Calculated properties

Crystal  Case  Functional  Remark  Result
aqueous cleavage of the Si-O bond of Si(OSiH3)2F-OSiH3 (a cluster model of SiO2) by water (helped by NH4⁺)  1 M etchant, 3 more waters treated explicitly, associative channel  r²SCAN-D4/SMD//B3LYP-D4  this method missed its lab check; in ωB97M-V/SMD it lies below a neighboring minimum, so is no barrier from that side  free energy of the hydrogen-transfer transition state TS2 with respect to the isolated reactants at 25 °C 47.0 kJ/mol; Gibbs free energy change at 25 °C from the isolated reactants to the third transition state (transfer of hydrogen) 53.9 kJ/mol; TS4 Gibbs energy ΔG referenced to the separate reactants at 25 °C (Si–O bond rupture) 60.9 kJ/mol
aqueous-phase H₃O⁺-promoted hydrolysis of the Si–O linkage in a Si(NH₂)(OH)₂-OSiH₃ cluster representing silicon oxynitride  1 M etchant, 3 more waters treated explicitly, associative channel  LC-ωPBE-D3(BJ)/SMD//B3LYP-D4  this method missed its lab check; in ωB97M-V/SMD it lies below a neighboring minimum, so is no barrier from that side  free energy of the hydrogen-transfer transition state TS2 with respect to the isolated reactants at 25 °C -3.0 kJ/mol
H₃PO₄-aided attack of water that breaks the Ge–Ge bond of the Ge cluster model GeH₂(GeH₃)-GeH₃ in the aqueous phase  reactants plus 3 explicit H2O, etchant conc. 1 M, direct non-adduct route  PBE0-D3(BJ)/SMD//B3LYP-D4  this method missed its lab check; in ωB97M-V/SMD it lies below a neighboring minimum, so is no barrier from that side  free energy of the hydrogen-transfer transition state TS2 with respect to the isolated reactants at 25 °C 153.1 kJ/mol
Si-Si bond cleavage by aqueous HF in the Si(SiH₃)(SnH₃)(OH)-SiH₃ cluster model of SiGeSn  1 M etchant, 3 more waters treated explicitly, associative channel  LC-ωPBE-D3(BJ)/SMD//B3LYP-D4  this method missed its lab check; a structure keeps a stray imaginary mode  G(TS2) − G(separated reactants) for Si–Si breaking with 2 H transfers at 25 °C 111.4 kJ/mol
wet-etch reaction in which aqueous F⁻ breaks the Si-Si bond of silicon modeled as a Si(SiH₃)F₂-SiH₃ cluster  1 M etchant, 3 more waters treated explicitly, associative channel  LC-ωPBE-D3(BJ)/SMD//B3LYP-D4  this method missed its lab check; no saddle was found, so a constrained structure stands in for it  ΔG(separated reactants → TS2) for Si–Si bond cleavage at 25 °C 70.7 kJ/mol
H₂SO₄ attack on a Ti(OH)₃-OTi(OH)₃ cluster representing TiO₂ with Ti–O bond rupture in aqueous medium  3 extra explicit H2O, [preassociated etchant] = 1 M, via initial coordination of the entering group to the metal  ωB97M-V/SMD//B3LYP-D4  this method missed its lab check; in ωB97M-V/SMD it lies below a neighboring minimum, so is no barrier from that side; includes the metal's uptake of water; the metal may hold too few waters; forms with a further bridge, which can be much lower, were left out  Gibbs free energy change ΔG on going from the separated reactants to the second TS (Ti–O scission) at 25 °C -16.2 kJ/mol
aqueous-phase Si–Ge bond scission in the SiGe model cluster SiH₂(GeH₃)-GeH₃ by H2O with the assistance of ethylenediamine (EDA)  1 M etchant, 3 more waters treated explicitly, associative channel  ωB97M-V/C-PCM//B3LYP-D4  this method missed its lab check; no saddle was found, so a constrained structure stands in for it  Gibbs free energy change ΔG on going from the separated reactants to the second TS (Si–Ge scission) at 25 °C 60.2 kJ/mol
aqueous cleavage of the Sn-O bond of Sn(OH)3-OGa(OH)2(H2O) (a cluster model of an oxide of In, Ga, Zn or Sn, such as IGZO or ITO) by HF with H3O⁺  3 extra explicit H2O, [preassociated etchant] = 1 M, via initial coordination of the entering group to the metal  ωB97M-V/C-PCM//B3LYP-D4  this method missed its lab check; in ωB97M-V/SMD it lies below a neighboring minimum, so is no barrier from that side; includes the metal's uptake of water; the metal may hold too few waters; forms with a further bridge, which can be much lower, were left out  ΔG‡ of TS2 (2 H transfers) measured from the separated reactants at 25 °C -70.2 kJ/mol